First-principles data

## melt-quenched amorphous InGaZnO4 (quench rate 3 K/ps), Ga atom (bonded to 4 O; 2.43 Å from the defect) at interstitial H (charge -1; as a hydroxyl; nearest metals Ga at 2.4 Å, Ga at 2.4 Å, In at 2.6 Å, In at 2.7 Å and In at 2.9 Å)
HSE06 on r2SCAN geometries results
remark: such values missed their lab check; a learned potential made the glass; metals trap two of the electrons, and in HSE06 such forms are almost never as stable as charge +1
quadrupole coupling C_Q of ⁷¹Ga: 6.9 MHz